DFT results

Ga2AlO4 (C2/m, no. 12) by DFT (r2SCAN) -> magnetic moment per atom 0.00 μB per atom
CaHg2O2 (R-3m, no. 166) by DFT (r2SCAN) -> average volume per atom 19.6 A^3/atom
Li6MoNiAs4 (I222, no. 23) by r2SCAN+rVV10 -> ρ_calc 4.05 g/cm^3, cohesive energy Ec 3.35 eV per atom
TiRuSi2Se6 (R3, no. 146) by hybrid DFT (HSE06) -> theoretical bandgap energy 1.37 eV
KCaWReO8 (I4_1/a, no. 88) by DFT (r2SCAN) -> modulus of rigidity 20 GPa, elastic modulus (E) 51 GPa
Na3SbTe3 (P2_13, no. 198) by DFT (r2SCAN) -> r2SCAN-calculated ε_inf 7.17
AgMg2AlSe4 (I-42m, no. 121) by HSE06 with spin-orbit coupling where it matters, averaged at 300 K, over all directions -> ⟨mh*⟩ (HSE06) 2.05 m₀
Si3As4 (I-42m, no. 121) by r2SCAN+rVV10 -> ΔEf -0.06 eV per atom
V2SiAs (P-6m2) by DFT (r2SCAN) -> degree of current spin polarization (negative when minority-spin dominated) 0.00 %, minimum directional plasma frequency 1.67 eV, largest plasma energy ħω_p along any direction 2.84 eV, ρλ product 26.1 10⁻¹⁶ Ω m², best-axis ρλ product 16.0 10⁻¹⁶ Ω m², product of bulk resistivity and mean free path along the least favourable axis 38.2 10⁻¹⁶ Ω m²
K5MnZrNbO5F6 (P-42_1m, no. 113) by r2SCAN+U+rVV10 -> average volume per atom 15.2 A^3/atom
SrMgOTe (P6_3mc, no. 186) by DFT (r2SCAN) -> magnetic moment per atom 0.00 μB per atom
NiGeO3 (P21/c), compare: mixture by RPBE -> RPBE equilibrium volume 11.98 A^3/atom, RPBE enthalpy of formation ΔHf at 0 K -1.081 eV per atom, largest magnetic moment on any atom in GGA-RPBE 1.59 Bohr magnetons
Mg2AsI6Br (P-3, no. 147) by hybrid DFT (HSE06) -> average volume per atom 44.4 A^3/atom
DyAlWO6 (Pna2_1, no. 33) by DFT (r2SCAN) -> bulk modulus B0 197 GPa
Mn3CrO4 (Cmmm, no. 65) by r2SCAN+U -> largest site-resolved magnetic moment 4.20 Bohr magnetons, magnetization 0.00 T, energy change from FM to the most stable non-FM ordering -85 meV per magnetic atom
Ta6Zn7 (R-3m, no. 166) by DFT (r2SCAN) -> principal plasma energy ratio ħω_p,mid/ħω_p,max 0.72, solar-weighted absorptance of a planar surface 42 %, luminous transmittance in daylight (200 nm film) 0.00 %, −ε′/ε″ (555 nm) 0.05, 555 nm reflectivity 54 %, polarization-dependent reflectance difference (555 nm) 10 points